First-principles data

[r²SCAN] wurtzite BeSe [P63mc]: hole mass (harmonic mean over directions) = 0.456 m_e
[PBE] hexagonal NaCo3Ge2 [P6/mmm]: net moment = 0.35 μB/atom
[PBE] MoSSe, isolated sheet (remark: doubtful): electron affinity = 4.49 eV
[PBE] trigonal AlSc2N3 [P-3m1]: hole mass (harmonic mean over directions) = 0.435 m_e, shear modulus (Hill average) = 143.9 GPa, Young's modulus (Hill average) = 351.9 GPa, elastic constant C11 = 423.8 GPa, elastic constant C12 = 120.3 GPa